When S substituting for F (SF) in LiF₂H (R3̄m, rhombohedral) (1 out of 16) is calculated with SevenNet-l3i5+D3(BJ) (machine-learned potential), the substitution energy is 5.63 eV.
We ran hybrid DFT (HSE06) on B substituting for Ge (4-fold site) in Ge3N4 (I41/amd) (1 in 12) and found that its computed widest gap near the Fermi level is 3.135 eV and its computed gap between filled and empty levels is 0.000 eV.